Computed values

With r2SCAN, we obtain for Pd at the (10-12)[1-210] symmetric tilt grain boundary in hcp Ru (one solute atom per 0.69 nm²) (remark: this method missed its lab check) an E$_{seg}$,min (from a bulk Ru substitutional site, negative if bound) of -0.33 eV.